Calculated properties

Formula & Case & Functional & Remark & Result \\
\hline
amorphous In-Ga-Zn oxide (In:Ga:Zn = 1:1:4) & O atom (bonded to 1 In, 1 Ga and 1 Zn; 3.22 Å from the defect) at an O vacancy (charge 0; the missing O was bonded to 1 In and 3 Zn; nearest metals Zn at 1.5 Å, Zn at 1.6 Å, Zn at 1.6 Å, In at 2.4 Å and Zn at 3.6 Å) & r2SCAN & not checked against measurements; a learned potential made the glass; with the core hole its sign may differ & initial-state contribution to the O 1s binding energy shift from the average over O atoms in the defect-free film -0.40 eV; initial-state chemical shift of the O 1s XPS binding energy from the same atom's defect-free value 0.20 eV \\
amorphous In-Zn oxide (In:Zn = 1:3) & O atom (bonded to 2 In and 2 Zn; 3.67 Å from the defect) at interstitial H (charge -1; as H on metal; nearest metals Zn at 1.7 Å, Zn at 1.8 Å, Zn at 2.4 Å, Zn at 3.0 Å and Zn at 3.3 Å) & r2SCAN & not checked against measurements; a learned potential made the glass; it may ionize in a larger cell; usually not the lowest form at this charge; without the cell's charged background, about 0.2 eV higher per unit of positive charge; with the core hole its sign may differ & initial-state contribution to the O 1s binding energy shift from the average over O atoms in the defect-free film -0.27 eV; initial-state chemical shift of the O 1s XPS binding energy from the same atom's defect-free value -0.27 eV \\
a-InGaZnO (In:Ga:Zn = 2:1:3) & O atom (bonded to 1 In and 3 Zn; 2.63 Å from the defect) at an O vacancy holding one H (charge +1; as H on metal; the missing O was bonded to 3 In and 1 Zn; nearest metals In at 2.0 Å, In at 2.1 Å, Zn at 2.5 Å, In at 2.6 Å and Zn at 3.2 Å) & r2SCAN & not checked against measurements; a learned potential made the glass; without the cell's charged background, about 0.2 eV higher per unit of positive charge; with the core hole its sign may differ & initial-state contribution to the O 1s binding energy shift from the average over O atoms in the defect-free film 0.85 eV; initial-state chemical shift of the O 1s XPS binding energy from the same atom's defect-free value 0.38 eV \\
non-crystalline Ga-Zn oxide of metal composition Ga:Zn = 1:5 & O atom (bonded to 1 Ga and 2 Zn; 3.39 Å from the defect) at an O vacancy holding one H (charge -1; as H on metal; the missing O was bonded to 2 Ga and 1 Zn; nearest metals Ga at 1.4 Å, Ga at 1.6 Å, Zn at 1.7 Å, Zn at 3.2 Å and Zn at 3.3 Å) & r2SCAN & not checked against measurements; a learned potential made the glass; it may ionize in a larger cell; metals trap two of the electrons, and in HSE06 such forms are almost never as stable as charge +1; without the cell's charged background, about 0.2 eV higher per unit of positive charge; with the core hole its sign may differ & initial-state contribution to the O 1s binding energy shift from the average over O atoms in the defect-free film -0.50 eV; initial-state chemical shift of the O 1s XPS binding energy from the same atom's defect-free value -0.01 eV \\
a-InGaZnO (In:Ga:Zn = 1:1:2) & O atom (bonded to 1 Ga and 3 Zn; 3.60 Å from the defect) at interstitial H (charge -1; as a hydroxyl; nearest metals Zn at 2.4 Å, Zn at 2.5 Å, Zn at 2.5 Å, Ga at 2.5 Å and Zn at 2.9 Å) & r2SCAN & not checked against measurements; a learned potential made the glass; it may ionize in a larger cell; metals trap two of the electrons, and in HSE06 such forms are almost never as stable as charge +1; without the cell's charged background, about 0.2 eV higher per unit of positive charge; with the core hole its sign may differ & initial-state contribution to the O 1s binding energy shift from the average over O atoms in the defect-free film 0.34 eV; initial-state chemical shift of the O 1s XPS binding energy from the same atom's defect-free value 0.05 eV \\
non-crystalline In-Zn oxide of metal composition In:Zn = 1:5 & O atom (bonded to 1 In and 3 Zn; to 1 In and 4 Zn without the defect; 2.31 Å from the defect) at an O vacancy (charge +2; the missing O was bonded to 4 Zn; nearest metals Zn at 2.0 Å, Zn at 2.1 Å, Zn at 2.3 Å, Zn at 2.5 Å and Zn at 3.3 Å) & r2SCAN & not checked against measurements; a learned potential made the glass; includes a lasting rearrangement of the glass; without the cell's charged background, about 0.2 eV higher per unit of positive charge; with the core hole its sign may differ & initial-state contribution to the O 1s binding energy shift from the average over O atoms in the defect-free film 0.19 eV; initial-state chemical shift of the O 1s XPS binding energy from the same atom's defect-free value 0.42 eV \\
amorphous In-Zn oxide (In:Zn = 2:1) & O atom (bonded to 2 In and 2 Zn; 2.93 Å from the defect) at an O vacancy holding one H (charge +1; as H on metal; the missing O was bonded to 4 In; nearest metals In at 2.1 Å, In at 2.2 Å, In at 2.4 Å, In at 2.8 Å and Zn at 3.7 Å) & r2SCAN & not checked against measurements; a learned potential made the glass; the structure isn't a minimum in HSE06; without the cell's charged background, about 0.2 eV higher per unit of positive charge; with the core hole its sign may differ & initial-state contribution to the O 1s binding energy shift from the average over O atoms in the defect-free film 0.09 eV; initial-state chemical shift of the O 1s XPS binding energy from the same atom's defect-free value 0.30 eV \\
amorphous InGaZnO$_{4}$ quenched at 3 K/ps & O atom (bonded to 2 In, 1 Ga and 1 Zn; 3.48 Å from the defect) at an O vacancy with one H 4.4 Å away (charge +1; as H on metal; the missing O was bonded to 2 Ga and 1 Zn; the metals nearest to the vacant site are Ga at 1.8 Å, Ga at 2.0 Å, Zn at 2.7 Å, Zn at 2.9 Å and Zn at 3.2 Å) & r2SCAN & not checked against measurements; a learned potential made the glass; without the cell's charged background, about 0.2 eV higher per unit of positive charge; with the core hole its sign may differ & initial-state contribution to the O 1s binding energy shift from the average over O atoms in the defect-free film 0.34 eV; initial-state chemical shift of the O 1s XPS binding energy from the same atom's defect-free value -0.14 eV \\
a-InGaZnO (In:Ga:Zn = 10:1:1) & O atom (bonded to 4 In; 3.52 Å from the defect) at interstitial H (charge -1; as H on metal; nearest metals Zn at 1.8 Å, In at 1.9 Å, In at 2.9 Å, In at 3.3 Å and In at 3.4 Å) & r2SCAN & not checked against measurements; a learned potential made the glass; the structure isn't a minimum in HSE06; usually not the lowest form at this charge; without the cell's charged background, about 0.2 eV higher per unit of positive charge; with the core hole its sign may differ & initial-state contribution to the O 1s binding energy shift from the average over O atoms in the defect-free film 0.25 eV; initial-state chemical shift of the O 1s XPS binding energy from the same atom's defect-free value 0.01 eV \\
non-crystalline In-Ga oxide of metal composition In:Ga = 1:2 & O atom (bonded to 1 In and 2 Ga; 2.57 Å from the defect) at interstitial H (charge -1; as a hydroxyl; nearest metals Ga at 2.5 Å, In at 2.7 Å, Ga at 3.1 Å, In at 3.2 Å and Ga at 3.2 Å) & r2SCAN & not checked against measurements; a learned potential made the glass; the structure isn't a minimum in HSE06; metals trap two of the electrons, and in HSE06 such forms are almost never as stable as charge +1; includes a lasting rearrangement of the glass; without the cell's charged background, about 0.2 eV higher per unit of positive charge; with the core hole its sign may differ & initial-state contribution to the O 1s binding energy shift from the average over O atoms in the defect-free film -0.43 eV; initial-state chemical shift of the O 1s XPS binding energy from the same atom's defect-free value -0.28 eV \\
non-crystalline Ga-Zn oxide of metal composition Ga:Zn = 2:1 & O atom (bonded to 2 Ga and 1 Zn; 2.95 Å from the defect) at an O vacancy holding one H (charge +1; as H on metal; the missing O was bonded to 3 Ga; nearest metals Ga at 1.8 Å, Ga at 1.9 Å, Ga at 2.9 Å, Ga at 3.5 Å and Zn at 3.5 Å) & r2SCAN & not checked against measurements; a learned potential made the glass; without the cell's charged background, about 0.2 eV higher per unit of positive charge; with the core hole its sign may differ & initial-state contribution to the O 1s binding energy shift from the average over O atoms in the defect-free film 0.18 eV; initial-state chemical shift of the O 1s XPS binding energy from the same atom's defect-free value 0.16 eV \\
a-InGaZnO (In:Ga:Zn = 5:1:6) & O atom (neighbours Zn at 1.98 Å (which has 4 O), In at 2.03 Å (6 O), In at 2.06 Å (5 O)), defect-free, melt-quenched sample 5 & r2SCAN & not checked against measurements; a learned potential made the glass & initial-state contribution to the O 1s binding energy shift from the average over O atoms in the defect-free film -0.60 eV \\
non-crystalline Ga-Zn oxide of metal composition Ga:Zn = 1:2 & O atom (neighbours Zn at 1.91 Å (which has 4 O), Zn at 1.91 Å (4 O), Zn at 1.95 Å (4 O)), defect-free, melt-quenched sample 4 & r2SCAN & not checked against measurements; a learned potential made the glass & initial-state contribution to the O 1s binding energy shift from the average over O atoms in the defect-free film -0.59 eV \\
a-InGaZnO (In:Ga:Zn = 2:3:1) & O atom (neighbours Ga at 1.82 Å (which has 4 O), Ga at 1.86 Å (4 O), Ga at 2.03 Å (4 O); 2.49 Å from the defect) at an O vacancy holding two H (charge 0; as two H on metals; the missing O was bonded to 1 In, 2 Ga and 1 Zn; nearest metals Ga at 2.0 Å, Ga at 2.2 Å, In at 2.3 Å, Zn at 2.8 Å and Ga at 3.4 Å) & r2SCAN & not checked against measurements; a learned potential made the glass; with the core hole its sign may differ & initial-state contribution to the O 1s binding energy shift from the average over O atoms in the defect-free film 0.14 eV; initial-state chemical shift of the O 1s XPS binding energy from the same atom's defect-free value -0.68 eV \\
a-InGaZnO (In:Ga:Zn = 2:1:2) & O atom (bonded to 2 In, 1 Ga and 1 Zn; 2.85 Å from the defect) at an O vacancy with one H 2.3 Å away (charge -1; as H on metal; the missing O was bonded to 2 In and 1 Zn; the metals nearest to the vacant site are In at 1.6 Å, In at 1.8 Å, Zn at 2.3 Å, Zn at 2.8 Å and Zn at 3.3 Å) & r2SCAN & not checked against measurements; a learned potential made the glass; metals trap two of the electrons, and in HSE06 such forms are almost never as stable as charge +1; without the cell's charged background, about 0.2 eV higher per unit of positive charge; with the core hole its sign may differ & initial-state contribution to the O 1s binding energy shift from the average over O atoms in the defect-free film 0.12 eV; initial-state chemical shift of the O 1s XPS binding energy from the same atom's defect-free value 0.07 eV \\
a-InGaZnO (In:Ga:Zn = 3:1:2) & O atom (bonded to 2 In and 1 Ga; 2.58 Å from the defect) at an O vacancy holding two H (charge 0; as two H on metals; the missing O was bonded to 2 In, 1 Ga and 1 Zn; nearest metals In at 2.0 Å, In at 2.2 Å, Ga at 2.3 Å, Zn at 2.8 Å and Ga at 3.3 Å) & r2SCAN & not checked against measurements; a learned potential made the glass; includes a lasting rearrangement of the glass; with the core hole its sign may differ & initial-state contribution to the O 1s binding energy shift from the average over O atoms in the defect-free film 0.28 eV; initial-state chemical shift of the O 1s XPS binding energy from the same atom's defect-free value 0.06 eV \\
a-InGaZnO (In:Ga:Zn = 3:1:1) & O atom (bonded to 2 In; to 3 In without the defect; 1.92 Å from the defect) at an O vacancy with one H 3.6 Å away (charge -1; as H on metal; the missing O was bonded to 3 In; the metals nearest to the vacant site are Ga at 1.7 Å, In at 1.7 Å, In at 2.3 Å, In at 3.1 Å and In at 3.1 Å) & r2SCAN & not checked against measurements; a learned potential made the glass; it may ionize in a larger cell; metals trap two of the electrons, and in HSE06 such forms are almost never as stable as charge +1; without the cell's charged background, about 0.2 eV higher per unit of positive charge; with the core hole its sign may differ & initial-state contribution to the O 1s binding energy shift from the average over O atoms in the defect-free film -0.97 eV; initial-state chemical shift of the O 1s XPS binding energy from the same atom's defect-free value -0.32 eV \\
a-InGaZnO (In:Ga:Zn = 1:4:1) & O atom (bonded to 1 In and 2 Ga; 3.76 Å from the defect) at an O vacancy holding one H (charge +1; as H on metal; the missing O was bonded to 1 In and 2 Ga; nearest metals Ga at 2.1 Å, In at 2.5 Å, Ga at 2.6 Å, Ga at 3.2 Å and Ga at 3.4 Å) & r2SCAN & not checked against measurements; a learned potential made the glass; without the cell's charged background, about 0.2 eV higher per unit of positive charge; with the core hole its sign may differ & initial-state contribution to the O 1s binding energy shift from the average over O atoms in the defect-free film 0.24 eV; initial-state chemical shift of the O 1s XPS binding energy from the same atom's defect-free value 0.14 eV \\
non-crystalline In-Ga oxide of metal composition In:Ga = 1:1 & O atom (bonded to 2 In and 1 Ga; 2.70 Å from the defect) at an O vacancy holding one H (charge +1; as H on metal; the missing O was bonded to 1 In and 2 Ga; nearest metals Ga at 1.9 Å, In at 2.3 Å, Ga at 2.8 Å, In at 3.5 Å and In at 3.6 Å) & r2SCAN & not checked against measurements; a learned potential made the glass; without the cell's charged background, about 0.2 eV higher per unit of positive charge; with the core hole its sign may differ & initial-state contribution to the O 1s binding energy shift from the average over O atoms in the defect-free film -0.38 eV; initial-state chemical shift of the O 1s XPS binding energy from the same atom's defect-free value -0.11 eV \\
non-crystalline Ga-Zn oxide of metal composition Ga:Zn = 5:1 & O atom (neighbours Ga at 1.86 Å (which has 5 O), Ga at 1.87 Å (5 O), Ga at 2.06 Å (5 O), Zn at 2.43 Å (5 O)), defect-free, melt-quenched sample 5 & r2SCAN & not checked against measurements; a learned potential made the glass & initial-state contribution to the O 1s binding energy shift from the average over O atoms in the defect-free film -0.12 eV \\
amorphous In-Ga-Zn oxide (In:Ga:Zn = 1:2:1) & O atom (bonded to 3 Ga and 1 Zn; 2.93 Å from the defect) at an O vacancy holding one H (charge +1; as H on metal; the missing O was bonded to 1 In and 2 Ga; nearest metals Ga at 1.8 Å, In at 2.3 Å, Zn at 2.8 Å, Zn at 2.8 Å and Zn at 3.1 Å) & r2SCAN & not checked against measurements; a learned potential made the glass; without the cell's charged background, about 0.2 eV higher per unit of positive charge; with the core hole its sign may differ & initial-state contribution to the O 1s binding energy shift from the average over O atoms in the defect-free film 0.11 eV; initial-state chemical shift of the O 1s XPS binding energy from the same atom's defect-free value -0.07 eV \\
non-crystalline In-Ga oxide of metal composition In:Ga = 1:5 & O atom (bonded to 1 In and 2 Ga; 3.01 Å from the defect) at an O vacancy (charge 0; the missing O was bonded to 1 In and 2 Ga; nearest metals Ga at 1.5 Å, Ga at 1.7 Å, In at 2.2 Å, Ga at 3.5 Å and Ga at 3.6 Å) & r2SCAN & not checked against measurements; a learned potential made the glass; with the core hole its sign may differ & initial-state contribution to the O 1s binding energy shift from the average over O atoms in the defect-free film -0.41 eV; initial-state chemical shift of the O 1s XPS binding energy from the same atom's defect-free value 0.04 eV \\
a-InGaZnO (In:Ga:Zn = 3:2:1) & O atom (bonded to 3 In and 1 Ga; to 2 In and 1 Zn without the defect; 3.96 Å from the defect) at an O vacancy (charge +2; the missing O was bonded to 1 In and 2 Ga; nearest metals In at 1.9 Å, Ga at 2.2 Å, Ga at 2.7 Å, Ga at 3.4 Å and Ga at 3.5 Å) & r2SCAN & not checked against measurements; a learned potential made the glass; includes a lasting rearrangement of the glass; without the cell's charged background, about 0.2 eV higher per unit of positive charge; with the core hole its sign may differ & initial-state contribution to the O 1s binding energy shift from the average over O atoms in the defect-free film -0.22 eV; initial-state chemical shift of the O 1s XPS binding energy from the same atom's defect-free value 0.31 eV \\
non-crystalline In-Ga oxide of metal composition In:Ga = 3:1 & O atom (bonded to 2 In and 1 Ga; 3.48 Å from the defect) at an O vacancy holding one H (charge +1; as H on metal; the missing O was bonded to 4 In; nearest metals In at 2.0 Å, In at 2.2 Å, In at 2.4 Å, In at 2.6 Å and In at 3.3 Å) & r2SCAN & not checked against measurements; a learned potential made the glass; without the cell's charged background, about 0.2 eV higher per unit of positive charge; with the core hole its sign may differ & initial-state contribution to the O 1s binding energy shift from the average over O atoms in the defect-free film -0.11 eV; initial-state chemical shift of the O 1s XPS binding energy from the same atom's defect-free value 0.09 eV \\
non-crystalline In-Zn oxide of metal composition In:Zn = 1:1 & O atom (neighbours Zn at 1.94 Å (which has 4 O), Zn at 2.02 Å (4 O), In at 2.17 Å (6 O), In at 2.47 Å (4 O); 3.9 Å from the defect) at an O vacancy holding one H (charge -1; as H on metal; the missing O was bonded to 1 In and 2 Zn; nearest metals Zn at 1.7 Å, In at 1.9 Å, Zn at 2.0 Å, Zn at 3.1 Å and Zn at 3.4 Å) & r2SCAN & not checked against measurements; a learned potential made the glass; it may ionize in a larger cell; metals trap two of the electrons, and in HSE06 such forms are almost never as stable as charge +1; without the cell's charged background, about 0.2 eV higher per unit of positive charge; with the core hole its sign may differ & initial-state contribution to the O 1s binding energy shift from the average over O atoms in the defect-free film -0.33 eV; initial-state chemical shift of the O 1s XPS binding energy from the same atom's defect-free value -0.43 eV \\
non-crystalline In-Zn oxide of metal composition In:Zn = 1:2 & O atom (of a hydroxyl; neighbours Zn at 2.03 Å (which has 5 O), Zn at 2.05 Å (4 O), In at 2.26 Å (6 O); H at 0.969 Å; 0.97 Å from the defect) at interstitial H (charge +1; as a hydroxyl; nearest metals Zn at 2.4 Å, Zn at 2.4 Å, Zn at 2.5 Å, Zn at 2.6 Å and In at 2.8 Å) & r2SCAN & not checked against measurements; a learned potential made the glass; without the cell's charged background, about 0.2 eV higher per unit of positive charge; with the core hole its sign may differ & initial-state contribution to the O 1s binding energy shift from the average over O atoms in the defect-free film 1.08 eV; initial-state chemical shift of the O 1s XPS binding energy from the same atom's defect-free value 1.41 eV \\
amorphous In-Ga-Zn oxide (In:Ga:Zn = 1:3:2) & O atom (bonded to 2 Ga and 1 Zn; 3.87 Å from the defect) at an O vacancy with one H 2.6 Å away (charge -1; as H on metal; the missing O was bonded to 1 Ga and 3 Zn; the metals nearest to the vacant site are Ga at 1.5 Å, Zn at 1.7 Å, Zn at 1.8 Å, Zn at 3.0 Å and Ga at 3.3 Å) & r2SCAN & not checked against measurements; a learned potential made the glass; metals trap two of the electrons, and in HSE06 such forms are almost never as stable as charge +1; without the cell's charged background, about 0.2 eV higher per unit of positive charge; with the core hole its sign may differ & initial-state contribution to the O 1s binding energy shift from the average over O atoms in the defect-free film -0.07 eV; initial-state chemical shift of the O 1s XPS binding energy from the same atom's defect-free value 0.07 eV \\
amorphous In-Zn oxide (In:Zn = 5:1) & O atom (bonded to 3 In and 1 Zn; 3.97 Å from the defect) at an O vacancy holding one H (charge +1; as H on metal; the missing O was bonded to 4 In; nearest metals In at 2.0 Å, In at 2.3 Å, In at 2.5 Å, In at 2.9 Å and Zn at 3.4 Å) & r2SCAN & not checked against measurements; a learned potential made the glass; without the cell's charged background, about 0.2 eV higher per unit of positive charge; with the core hole its sign may differ & initial-state contribution to the O 1s binding energy shift from the average over O atoms in the defect-free film -0.11 eV; initial-state chemical shift of the O 1s XPS binding energy from the same atom's defect-free value 0.04 eV \\
amorphous Ga-Zn oxide (Ga:Zn = 1:1) & O atom (bonded to 4 Zn; 3.21 Å from the defect) at interstitial H (charge -1; as a hydroxyl; nearest metals Zn at 2.5 Å, Zn at 2.6 Å, Zn at 3.0 Å, Ga at 3.0 Å and Zn at 3.2 Å) & r2SCAN & not checked against measurements; a learned potential made the glass; metals trap two of the electrons; without the cell's charged background, about 0.2 eV higher per unit of positive charge; with the core hole its sign may differ & initial-state contribution to the O 1s binding energy shift from the average over O atoms in the defect-free film -0.64 eV; initial-state chemical shift of the O 1s XPS binding energy from the same atom's defect-free value -0.27 eV \\
amorphous Ga2O3 & O atom (of a hydroxyl; neighbours Ga at 2.05 Å (which has 6 O), Ga at 2.12 Å (5 O), Ga at 2.19 Å (5 O); H at 0.979 Å; 0.98 Å from the defect) at interstitial H (charge +1; as a hydroxyl; nearest metals Ga at 2.5 Å, Ga at 2.5 Å, Ga at 2.6 Å, Ga at 2.8 Å and Ga at 2.8 Å) & r2SCAN & not checked against measurements; a learned potential made the glass; without the cell's charged background, about 0.2 eV higher per unit of positive charge; with the core hole its sign may differ & initial-state contribution to the O 1s binding energy shift from the average over O atoms in the defect-free film 0.80 eV; initial-state chemical shift of the O 1s XPS binding energy from the same atom's defect-free value 1.14 eV \\
amorphous In2O3 & O atom (bonded to 4 In; 3.13 Å from the defect) (the higher in shift of 2 such) at interstitial H (charge -1; as a hydroxyl; nearest metals In at 2.5 Å, In at 2.6 Å, In at 2.7 Å, In at 2.9 Å and In at 3.0 Å) & r2SCAN & not checked against measurements; a learned potential made the glass; it may ionize in a larger cell; metals trap two of the electrons, and in HSE06 such forms are almost never as stable as charge +1; without the cell's charged background, about 0.2 eV higher per unit of positive charge; with the core hole its sign may differ & initial-state contribution to the O 1s binding energy shift from the average over O atoms in the defect-free film 0.25 eV; initial-state chemical shift of the O 1s XPS binding energy from the same atom's defect-free value 0.17 eV \\
non-crystalline In-Ga oxide of metal composition In:Ga = 2:1 & O atom (bonded to 3 In and 1 Ga; to 2 In and 1 Ga without the defect; 2.89 Å from the defect) at an O vacancy (charge 0; the missing O was bonded to 4 In; nearest metals In at 1.7 Å, In at 1.9 Å, In at 2.3 Å, In at 2.4 Å and Ga at 3.5 Å) & r2SCAN & not checked against measurements; a learned potential made the glass; it may ionize in a larger cell; with the core hole its sign may differ & initial-state contribution to the O 1s binding energy shift from the average over O atoms in the defect-free film 0.81 eV; initial-state chemical shift of the O 1s XPS binding energy from the same atom's defect-free value 0.45 eV \\